First-principles data

1. Ti2Mo2CN (I-4m2, No. 119): GGA-PBEsol density of electronic states g(E) within roughly 0.4 eV on either side of the Fermi level 0.711 states/eV per atom
2. half-Heusler YAuPb, neutral antisite yttrium on the lead sublattice, vs. pure elements, 24 atoms/cell: WC (remark: doubtful: it includes the strain energy of another functional's geometry) formation energy E_f 1.3 eV
3. TiTaAlC (P-3m1, No. 164), hafnium incorporated on the titanium sublattice, on 1 of 8 sublattice sites: GGA-PBEsol density of electronic states g(E) within roughly 0.4 eV on either side of the Fermi level 0.322 states/eV per atom
4. TiTaRu2 (Fm-3m), (110) surface, 4.4 Å film: GGA-PBEsol mean nearest-neighbor separation 2.536 Å, distance between the top and bottom atomic planes of the slab 2.165 Å, separation of the closest pair of atoms 2.536 Å
5. ZrGeO4 (Cmmm): HSE06@PBE computed minimum vertical band gap 3.229 eV
6. InGaAlSb3 (P3m1, No. 156), (11-20) surface plane, 8.9 Å thin film: SCAN computed energy gap 0.8 eV
7. Sc3InN4 (C2/m, No. 12), (010) surface plane, 8.1 Å thin film: GGA-PBE surface energy 2.3 J/m^2
8. Ni2GeSi (Pmc21): GGA-PBEsol enthalpy of formation -0.5 eV per atom